DFT results

LAK on r²SCAN geometries run on amorphous In-Zn oxide (In:Zn = 5:1), In atom (bonded to 5 O; 3.11 Å from the defect) at interstitial H (charge -1; as H on metal; nearest metals In at 1.8 Å, In at 2.6 Å, In at 2.7 Å, In at 3.0 Å and In at 3.1 Å) (remark: such values missed their lab check, which had only other elements; a learned potential made the glass; usually not the lowest form at this charge) finished: ¹¹⁵In C_Q = -267 MHz
LAK on r²SCAN geometries run on non-crystalline In-Zn oxide of metal composition In:Zn = 1:1, In atom (bonded to 5 O at 2.05 to 2.25 Å), pristine, quenched model 4 (remark: such values missed their lab check, which had only other elements; a learned potential made the glass) finished: ¹¹⁵In C_Q = 136 MHz
DFT-r2SCAN run on a-In–Ga–Zn–O with cation ratio In:Ga:Zn = 3:1:1, In atom (bonded to 6 O; 3.77 Å from the defect) at an O vacancy holding two H (charge 0; as two H on metals; the missing O was bonded to 3 In; nearest metals In at 2.0 Å, In at 2.2 Å, In at 2.5 Å, Zn at 2.6 Å and In at 3.6 Å) (remark: such values missed their lab check, which had only other elements; a learned potential made the glass) finished: ¹¹⁵In C_Q = -331 MHz, asymmetry parameter η of the electric field gradient tensor = 0.12
DFT-r2SCAN run on amorphous InGaZnO4 of low density (5.53 g/cm³), In atom (with a share of the trapped electrons; neighbours O at 2.09, 2.11, 2.23 and 2.39 Å; nearest metal In at 2.87 Å; 3.2 Å from the defect) at interstitial H (charge -1; as a hydroxyl; nearest metals Ga at 2.3 Å, Zn at 2.6 Å, In at 2.8 Å, In at 2.8 Å and Zn at 2.9 Å) (remark: such values missed their lab check, which had only other elements; a learned potential made the glass; it may ionize in a larger cell; metals trap two of the electrons, and in HSE06 such forms are almost never as stable as charge +1; includes a lasting rearrangement of the glass) finished: ¹¹⁵In C_Q = 330 MHz, asymmetry parameter η of the electric field gradient tensor = 0.82
HSE06 on r²SCAN geometries run on a-In–Ga–Zn–O with cation ratio In:Ga:Zn = 5:1:6, In atom (bonded to 6 O; 3.09 Å from the defect) at interstitial H (charge +1; as a hydroxyl; nearest metals Zn at 2.2 Å, Zn at 2.5 Å, In at 2.6 Å, In at 2.7 Å and Ga at 2.9 Å) (remark: such values missed their lab check, which had only other elements; a learned potential made the glass) finished: ¹¹⁵In C_Q = -201 MHz
LAK on r²SCAN geometries run on amorphous In-Ga-Zn oxide (In:Ga:Zn = 4:1:1), In atom (bonded to 5 O; 2.76 Å from the defect) at interstitial H (charge +1; as a hydroxyl; nearest metals In at 2.4 Å, In at 2.8 Å, In at 2.8 Å, In at 2.9 Å and Ga at 3.0 Å) (remark: such values missed their lab check, which had only other elements; a learned potential made the glass) finished: ¹¹⁵In C_Q = -198 MHz
DFT-r2SCAN run on a-In–Ga–Zn–O with cation ratio In:Ga:Zn = 2:1:1, In atom (bonded to 5 O at 2.13 to 2.22 Å), pristine, quenched model 7 (remark: such values missed their lab check, which had only other elements; a learned potential made the glass) finished: ¹¹⁵In C_Q = 270 MHz, asymmetry parameter η of the electric field gradient tensor = 0.41
DFT-r2SCAN run on a-In–Ga–Zn–O with cation ratio In:Ga:Zn = 2:2:1, In atom (bonded to 6 O at 2.07 to 2.39 Å), pristine, quenched model 1 (remark: such values missed their lab check, which had only other elements; a learned potential made the glass; the sign means little, as η is near 1) finished: ¹¹⁵In C_Q = -278 MHz, asymmetry parameter η of the electric field gradient tensor = 0.94
DFT-r2SCAN run on amorphous In-Ga-Zn oxide (In:Ga:Zn = 3:2:1), In atom (with a share of the trapped electrons; neighbours O at 2.08, 2.20 and 2.32 Å; nearest metal In at 3.14 Å; 1.65 Å from the defect) at an O vacancy (charge 0; the missing O was bonded to 2 In and 1 Ga; nearest metals In at 1.7 Å, In at 1.8 Å, Ga at 2.4 Å, In at 3.0 Å and Ga at 3.4 Å) (remark: such values missed their lab check, which had only other elements; a learned potential made the glass) finished: ¹¹⁵In C_Q = -334 MHz, asymmetry parameter η of the electric field gradient tensor = 0.89
HSE06 on r²SCAN geometries run on non-crystalline In-Zn oxide of metal composition In:Zn = 2:1, In atom (bonded to 5 O; to 6 O without the defect; 3.28 Å from the defect) at interstitial H (charge -1; as H on metal; nearest metals Zn at 1.7 Å, In at 1.8 Å, Zn at 3.0 Å, In at 3.2 Å and In at 3.3 Å) (remark: such values missed their lab check, which had only other elements; a learned potential made the glass; usually not the lowest form at this charge) finished: ¹¹⁵In C_Q = -265 MHz
r²SCAN with semicore states run on non-crystalline In-Ga oxide of metal composition In:Ga = 1:1, In atom (bonded to 5 O at 2.08 to 2.26 Å), pristine, quenched model 2 (remark: such values missed their lab check, which had only other elements; a learned potential made the glass) finished: ¹¹⁵In C_Q = 209 MHz
HSE06 on r²SCAN geometries run on amorphous In-Ga-Zn oxide (In:Ga:Zn = 1:1:4), In atom (bonded to 6 O; 2.67 Å from the defect) at an O vacancy (charge +2; the missing O was bonded to 1 In, 1 Ga and 2 Zn; nearest metals Zn at 1.7 Å, Zn at 2.1 Å, Ga at 2.3 Å, In at 2.7 Å and Zn at 3.1 Å) (remark: such values missed their lab check, which had only other elements; a learned potential made the glass) finished: ¹¹⁵In C_Q = 256 MHz
LAK on r²SCAN geometries run on a-In–Ga–Zn–O with cation ratio In:Ga:Zn = 3:1:2, In atom (with a share of the trapped electrons; neighbours O at 2.03, 2.17 and 2.17 Å; nearest metal In at 2.67 Å; 4.28 Å from the defect) at interstitial H (charge -1; as a hydroxyl; nearest metals Zn at 2.5 Å, Ga at 2.6 Å, Zn at 2.6 Å, Zn at 2.6 Å and In at 2.7 Å) (remark: such values missed their lab check, which had only other elements; a learned potential made the glass; it may ionize in a larger cell; metals trap two of the electrons, and in HSE06 such forms are almost never as stable as charge +1; includes a lasting rearrangement of the glass) finished: ¹¹⁵In C_Q = 427 MHz, asymmetry parameter η of the electric field gradient tensor = 0.66
LAK on r²SCAN geometries run on am-In₂O₃, In atom (bonded to 4 O; to 5 O without the defect; 2.54 Å from the defect) at an O vacancy (charge +2; the missing O was bonded to 4 In; nearest metals In at 2.2 Å, In at 2.5 Å, In at 2.9 Å, In at 3.0 Å and In at 3.6 Å) (remark: such values missed their lab check, which had only other elements; a learned potential made the glass) finished: ¹¹⁵In C_Q = 324 MHz
r²SCAN with semicore states run on a-In–Ga–Zn–O with cation ratio In:Ga:Zn = 2:3:1, In atom (bonded to 5 O at 2.09 to 2.21 Å), pristine, quenched model 1 (remark: such values missed their lab check, which had only other elements; a learned potential made the glass) finished: ¹¹⁵In C_Q = 352 MHz
HSE06 on r²SCAN geometries run on amorphous In-Ga-Zn oxide (In:Ga:Zn = 4:2:3), In atom (with a share of the trapped electrons; neighbours O at 2.09, 2.27 and 2.37 Å; nearest metal Zn at 2.74 Å; 2.63 Å from the defect) at interstitial H (charge -1; as a hydroxyl; nearest metals Zn at 2.5 Å, Zn at 2.5 Å, In at 2.6 Å, In at 2.9 Å and In at 3.0 Å) (remark: such values missed their lab check, which had only other elements; a learned potential made the glass; it may ionize in a larger cell; metals trap two of the electrons, and in HSE06 such forms are almost never as stable as charge +1) finished: ¹¹⁵In C_Q = -444 MHz, asymmetry parameter η of the electric field gradient tensor = 0.34